{"compound": "Mo2O7Y2", "space_group": "Fd-3m, #227", "system": "+1.6% uniaxial strain along [001], other dimensions held", "method": "DFT-r2SCAN", "density of electronic states g(E) within roughly 0.4 eV on either side of the Fermi level [states/eV per atom]": 0.224, "spin polarisation of the electronic states near the Fermi level [%]": 99.98, "largest local spin magnetic moment μ_spin [μ_B]": 1.768, "energy relative to the unstrained structure [meV atom⁻¹]": 2.920, "stress along the uniaxial loading direction (positive for tension) [GPa]": 5.150}